First-principles data

Formula & System & Method & Remark & Result \\
\hline
reconstructed adsorbate-free β-Si$_3$N$_4$(0001) & one impact of a neutral 75 eV Ar atom, perpendicular impact aimed 0.1 Å from the highest Si atom, trajectory 0.10 Å from an Si lying 0.6 Å below the top and 1.66 Å from an N at the top, slab temperature 0 K, depth increasing into the slab from zero at the host's highest atom, negative above it & r2SCAN molecular dynamics & one trajectory, not a mean & ΔPE at 34.6 fs 32.79 eV; ΔPE at 61 fs 43.00 eV; ΔPE at 84.7 fs 39.59 eV; ΔPE at 108.2 fs 31.36 eV; ΔPE at 130.5 fs 28.68 eV; ΔPE at 171.8 fs 22.52 eV \\
1L MoS$_2$ + 2.9 F nm⁻² & recoil ejection of MoF3S from the surface, MoF$_3$S with 1 Mo-S bond to the surface given 2.295 eV of translational energy straight out along the normal, its Mo starting 1.57 Å under the highest atom, single run in a 1.40 nm² cell at 0 K & r2SCAN molecular dynamics & - & ΔPE at 37.46 fs 0.59 eV; ΔPE at 83.23 fs 1.32 eV; ΔPE at 158.42 fs 1.69 eV \\
(100) face of TiN with no adsorbed species & one impact of a neutral 50 eV Ar atom, 0° incidence, targeted 0.1 Å from the highest atom, which is N, passing 0.10 Å from N level with the top and 0.10 Å from Ti 2.2 Å under the top, 0 K slab, z positive into the surface from the host's highest atom & r2SCAN molecular dynamics & one trajectory, not a mean & ΔPE at 232.3 fs 18.47 eV; ΔPE at 522.6 fs 9.75 eV \\
clean W(100) surface & one impact of a neutral 25 eV He atom, 0° off-normal, 0 K slab, initial line of flight 1.18 and 1.79 Å from two W atoms of the top layer, depth z positive into the slab from the outermost host atom & r2SCAN molecular dynamics & one trajectory, not a mean & ΔPE at 212.7 fs 9.19 eV; ΔPE at 255.4 fs 7.15 eV; ΔPE at 339.4 fs 7.80 eV \\
initially bare Mo(110), then modified (added H: 14.3 per nm²) & recoil ejection of Mo from the surface, kick along the outward normal to the Mo atom, which has 10 Mo-Mo and 3 Mo-H bonds to the surface and lies 1.08 Å below the highest atom, 0.84 nm² cell at 0 K, one trajectory after a recoil of 8.582 eV & r2SCAN molecular dynamics & - & ΔPE at 134.97 fs 7.42 eV; ΔPE at 176.77 fs 7.65 eV \\
clean Ag(100) surface & recoil ejection of Ag from the surface, single trajectory, 3.781 eV recoil of the topmost Ag atom along the outward surface normal, 8 Ag–Ag bonds to the substrate, cell area 1.33 nm², T = 0 K & r2SCAN molecular dynamics & - & ΔPE at 22.18 fs 0.34 eV; ΔPE at 40.82 fs 0.79 eV; ΔPE at 65.33 fs 1.39 eV; ΔPE at 93.27 fs 1.98 eV; ΔPE at 120.41 fs 2.44 eV; ΔPE at 156.38 fs 2.89 eV \\
single layer of WSe$_2$ & one impact of a neutral 25 eV Xe atom, 0° (normal) incidence, 0.51 Å from Se at the surface top and 1.48 Å from W 1.7 Å below the top, 0 K, depth below the topmost host atom, negative for positions above it & r2SCAN molecular dynamics & one trajectory, not a mean & ΔPE at 1.3 fs -0.02 eV; ΔPE at 11.6 fs 0.03 eV; ΔPE at 22.3 fs 0.56 eV; ΔPE at 33.4 fs 3.37 eV; ΔPE at 46.1 fs 10.31 eV; ΔPE at 49.3 fs 11.11 eV \\
initially bare monoclinic HfO2(-111), after adding 10.7 HF per nm² & one impact of a neutral 25 eV Ar atom, incidence along the normal, b = 1.08 Å to F at height 1.5 Å above the top and b = 1.79 Å to F at height 0.9 Å above the top, aimed 0.1 Å from the highest Hf atom, slab at 0 K, depths referenced to the host's highest atom, positive below, negative above & r2SCAN molecular dynamics & the total energy wasn't well conserved; one trajectory, not a mean & ΔPE at 1.2 fs -0.02 eV; ΔPE at 7.1 fs 0.10 eV; ΔPE at 13 fs 1.30 eV; ΔPE at 19.1 fs 5.40 eV; ΔPE at 27.3 fs 5.89 eV; ΔPE at 34.1 fs 11.59 eV \\
initially bare MgO(100), then modified (O replaced by 2 Cl: 5.7 per nm²) & recoil ejection of MgCl from the surface, kick along the outward normal to the group MgCl as a whole with ligands that it shared with its neighbours, which has 5 Mg-Cl and 1 Cl-Mg bonds to the surface and whose Mg lies 1.42 Å below the highest atom, 1.41 nm² cell at 0 K, one trajectory after a recoil of 7.92 eV & r2SCAN molecular dynamics & - & ΔPE at 88.63 fs 3.85 eV; ΔPE at 113.99 fs 3.73 eV; ΔPE at 140.81 fs 4.02 eV; ΔPE at 170.06 fs 4.49 eV; ΔPE at 208.69 fs 4.48 eV; ΔPE at 258.55 fs 4.46 eV \\
(101)-oriented α-cristobalite SiO$_2$ with surface fluorine at an areal density of 4.9 × 10¹⁴ cm⁻² & one impact of a neutral 25 eV Ar atom, normal impact, in-plane distance from the aim point 0.67 Å for F (height 0.9 Å) and 1.21 Å for Si (depth 0.6 Å), sample at 0 K, depths referenced to the topmost host atom, negative outward & r2SCAN molecular dynamics & one trajectory, not a mean & ΔPE at 1.2 fs -0.01 eV; ΔPE at 7.1 fs 0.13 eV; ΔPE at 13 fs 1.66 eV; ΔPE at 20.4 fs 8.96 eV; ΔPE at 31.6 fs 5.70 eV; ΔPE at 42.7 fs 7.88 eV \\
Si(100)-(2×1), with one Cl on each dimer atom & one impact of a neutral 25 eV Kr atom, incident along the normal, aimed at a point 0.1 Å from the highest Si atom, on a line that passes 0.75 Å from Cl 1.9 Å above the top and 0.10 Å from Si at the top, slab at 0 K, depths below the host's highest atom, negative above it & r2SCAN molecular dynamics & one trajectory, not a mean & ΔPE at 1.3 fs -0.02 eV; ΔPE at 9.8 fs 0.06 eV; ΔPE at 18.5 fs 0.86 eV; ΔPE at 27.4 fs 4.81 eV; ΔPE at 33.6 fs 7.79 eV; ΔPE at 40.3 fs 6.46 eV \\
initially bare Cu(111), then modified (added O: 1.5 per nm²) & recoil ejection of CuO from the surface, kick along the outward normal to the group CuO as a whole with ligands that it shared with its neighbours, which has 9 Cu-Cu and 2 O-Cu bonds to the surface and whose Cu lies 1.09 Å below the highest atom, 0.66 nm² cell at 0 K, one trajectory after a recoil of 7.744 eV & r2SCAN molecular dynamics & - & ΔPE at 129.76 fs 5.67 eV; ΔPE at 176.45 fs 6.58 eV \\
non-crystalline Al$_2$O$_3$ with F, in reconstructed form & one impact of a neutral 25 eV Ar atom, 0° off-normal, 0 K slab, initial line of flight 0.41 Å from Al (z = 1.6 Å) and 1.94 Å from O (z = 0.8 Å), depth z positive into the slab from the outermost host atom & r2SCAN molecular dynamics & one trajectory, not a mean; a learned potential made the glass & ΔPE at 1.2 fs -0.05 eV; ΔPE at 7.1 fs 0.01 eV; ΔPE at 13 fs 0.68 eV; ΔPE at 19 fs 4.02 eV; ΔPE at 25.4 fs 13.69 eV; ΔPE at 28.3 fs 13.57 eV \\
bare Ru(0001) & one impact of a neutral 25 eV Ar atom, incident along the normal, on a line that passes 1.49 Å from Ru at the top and 1.54 Å from Ru at the top, slab at 0 K, depths below the host's highest atom, negative above it & r2SCAN molecular dynamics & one trajectory, not a mean & ΔPE at 204.6 fs 4.66 eV; ΔPE at 330.4 fs 9.78 eV \\
Cl-Ge(100)(2×1) with one Ge-Cl bond on each dimer atom & one impact of a neutral 25 eV Ar atom, incident at 0° to the surface normal, trajectory 0.71 Å and 1.29 Å from two Ge atoms at 2.6 Å and 4.0 Å below the top respectively, 0 K slab, depth zero at the host's highest atom and increasing inward & r2SCAN molecular dynamics & one trajectory, not a mean & ΔPE at 270.4 fs 13.11 eV; ΔPE at 480.4 fs 10.51 eV \\
initially clean Al(111) with 3.6 H atoms added per nm² & recoil ejection of AlH from the surface, recoil: 3.645 eV to whole AlH, direction: outward normal, Al-Al bonds to surface: 6, depth of group's Al below highest atom: 1.61 Å, cell: 0.83 nm², temperature: 0 K, one trajectory & r2SCAN molecular dynamics & - & ΔPE at 114.55 fs 3.08 eV \\